Task: estimate the r2SCAN+rVV10 result for AgIS3 [Pmna, orthorhombic].
Answer: shear modulus μ 9 GPa and Young's modulus 24 GPa